cubic lithium iodide, (110) surface plane, 6.3 Å slab; evGW0@r2SCAN; calculated smallest direct gap 6.205 eV; vs lab value: bulk LiI (rock salt, Fm-3m): band gap 6.1 eV (mostly low-temperature values)
TlHBr2, slab model of the (100) surface, thickness ≈ 7 Å, indices referred to the ordered cell, I substituted for the outermost Br; PBEsol; calculated smallest direct gap 2.528 eV
sodium peroxide (No. 194), (11-20) surface plane, 7.4 Å slab; HISS; calculated smallest direct gap 3.619 eV
4H-silver(I) iodide, nanosheet, 2L; HISS; calculated smallest direct gap 3.291 eV; hole mass (harmonic mean over directions) 0.521 m_e; vs lab value: bulk AgI (wurtzite, P63mc): band gap 2.8 eV (300 K)
Na2Cu2ZrS4 (No. 12); HSE06; calculated smallest direct gap 0.916 eV
BaBF5 (Pmn21); r2SCAN-L; calculated smallest direct gap 8.041 eV
AgCrO3F (No. 12), nanosheet, 1-layer slab; HSEsol; calculated smallest direct gap 3.335 eV; hole mass (harmonic mean over directions) 2.508 m_e
CuIn2Se3Cl (No. 8), (010) surface plane, 10.2 Å slab; PBEsol; calculated smallest direct gap 0.794 eV